{"compound": "ordered Ge0.8Sn0.2S0.6Te0.4", "space_group": "R3m", "method": "r2SCAN+rVV10", "V/N [Å^3/atom]": 23.9}
{"compound": "AlMo3Nb3Ta", "space_group": "R3", "method": "MACE-MPA-0 (machine-learned potential)", "V/N [Å^3/atom]": 17.0}
{"compound": "Ba2SrO3", "space_group": "Immm", "system": "Imm2 order", "method": "r2SCAN", "V/N [Å^3/atom]": 19.9}
{"compound": "InAlAs2", "space_group": "P3m1", "method": "HSE06", "V/N [Å^3/atom]": 25.5}